First-principles data

With DFT (LDA), we obtain for GeAs2STe3 in Imm2 a calculated band gap of 0.00 eV.